Calculated properties

According to r2SCAN+D3(BJ), Ti3S3Se2Te in R3 has a N(E) within ~0.2 eV of EF of 0.257 states/eV per atom.

At the r2SCAN+rVV10 level, NiGe₂ (nickel digermanide) in Pnnm, orthorhombic shows a N(E) within ~0.2 eV of EF of 0.344 states/eV per atom.

At the r2SCAN+rVV10 level, ZrAg5 in Cmmm (on the lattice of ZrPd5) shows a N(E) within ~0.2 eV of EF of 0.602 states/eV per atom.

At the r2SCAN meta-GGA level, NiAs-type titanium monoselenide in P6₃/mmc, hexagonal (biaxial ε∥ = +1%, (11-20) plane) shows a N(E) within ~0.2 eV of EF of 0.596 states/eV per atom, an E_strained − E_unstrained of 2.113 meV/atom and a half-trace of the in-plane stress tensor (compression negative) of 2.141 GPa.

According to optB88-vdW, YTiAg₄ in Cmmm, orthorhombic (using the YScAg₄ cell parameters) has a N(E) within ~0.2 eV of EF of 0.626 states/eV per atom, a spin polarization ratio near the Fermi energy of 25.30 % and a highest spin moment of any atom of 0.829 Bohr magnetons.

At the WC level, NbAu₂ in P6/mmm, hexagonal (under 4 GPa) shows a N(E) within ~0.2 eV of EF of 0.315 states/eV per atom and a mean Fermi speed of 6.165 10⁵ m/s.

At the vdW-DF3-opt1 level, Ti₂CuAl₃ in Cmmm, orthorhombic shows a N(E) within ~0.2 eV of EF of 0.541 states/eV per atom.

According to rSCAN, ZrTi₂TaGe₂ in P4mm, tetragonal has a N(E) within ~0.2 eV of EF of 0.685 states/eV per atom.

According to mBEEF, CaLaGaSi in Amm2, orthorhombic has a N(E) within ~0.2 eV of EF of 0.374 states/eV per atom and a mean Fermi speed of 3.330 10⁵ m/s.

At the r2SCAN+SOC level, CsAgAsCl₆ in C2, monoclinic (-0.5% uniaxial strain parallel to [001]) (remark: doubtful: the average over energy may be far from the value at the Fermi level itself, and can even change the other way) shows a N(E) within ~0.2 eV of EF of 0.577 states/eV per atom.

At the TPSS level, TiTaSi₂ in Pmc2₁, orthorhombic shows a N(E) within ~0.2 eV of EF of 0.518 states/eV per atom.

At the SCAN level, TiMnRhPb in F-43m, cubic shows a N(E) within ~0.2 eV of EF of 0.109 states/eV per atom.

According to r2SCAN meta-GGA, quaternary Heusler MnCoNiSn in F-43m (+1% biaxial strain in the (001) plane, other dimensions held) has a N(E) within ~0.2 eV of EF of 0.221 states/eV per atom, a mean Fermi speed of 7.853 10⁵ m/s, a spin polarization ratio near the Fermi energy of 41.31 %, a highest spin moment of any atom of 3.902 Bohr magnetons, an E_strained − E_unstrained of 2.726 meV/atom and a half-trace of the in-plane stress tensor (compression negative) of 3.206 GPa.

At the r2SCAN meta-GGA level, TaIrCoAl in P4mm, tetragonal shows a N(E) within ~0.2 eV of EF of 0.564 states/eV per atom, a mean Fermi speed of 4.905 10⁵ m/s, a ħω_p (directional average) of 5.585 eV, a Drude ħω_p (ab-plane component) of 5.509 eV, a ħω_p,c of 5.734 eV and a direction-averaged resistivity scaling figure of merit (ρ0λ) of 9.183 10⁻¹⁶ Ω m².

According to HISS+SOC, Pd₆GeSi₂ in P-6, hexagonal has a N(E) within ~0.2 eV of EF of 0.159 states/eV per atom.

At the WC level, Ca₃AuAl₃Si₂ in P-62m, hexagonal (using the Ca₃NiAl₃Si₂ cell parameters) shows a N(E) within ~0.2 eV of EF of 0.229 states/eV per atom.

At the HSE06 hybrid DFT level, Cr3VCN in Imm2 shows a N(E) within ~0.2 eV of EF of 0.397 states/eV per atom.

According to rMS-RPBEl, trigonal BaSi2 in P-3m1 (-2.4% uniaxial strain along [11-20]) has a N(E) within ~0.2 eV of EF of 0.270 states/eV per atom, a mean Fermi speed of 5.637 10⁵ m/s, an E_strained − E_unstrained of 4.605 meV/atom and a longitudinal stress in uniaxial tension (+) or compression (−) of -2.443 GPa.

At the DFT-LDA level, TiAg₂Sb in P4/mmm, tetragonal shows a N(E) within ~0.2 eV of EF of 0.633 states/eV per atom and a mean Fermi speed of 3.594 10⁵ m/s.

According to r2SCAN meta-GGA, Ti3Co in Immm (+4.5% shear strain between [100] and [001]) has a N(E) within ~0.2 eV of EF of 1.091 states/eV per atom, a mean Fermi speed of 2.544 10⁵ m/s, an E_strained − E_unstrained of 6.294 meV/atom and a tangential stress of 3.006 GPa.

At the DFT-LDA level, Ru₂PtAl₃ in Cmmm, orthorhombic (under 1.5 GPa) shows a N(E) within ~0.2 eV of EF of 0.272 states/eV per atom.

At the r2SCAN+rVV10 level, SrHfAu₂ in P4/mmm, tetragonal shows a N(E) within ~0.2 eV of EF of 0.648 states/eV per atom.

At the rev-vdW-DF2 level, Nb8Ir in I4/mmm shows a N(E) within ~0.2 eV of EF of 0.814 states/eV per atom.

At the vdW-DF-cx level, W₂IrCo in I4/mmm, tetragonal (using the W₂IrRh cell parameters) shows a N(E) within ~0.2 eV of EF of 0.530 states/eV per atom, a mean Fermi speed of 5.994 10⁵ m/s and a highest spin moment of any atom of 0.000 Bohr magnetons.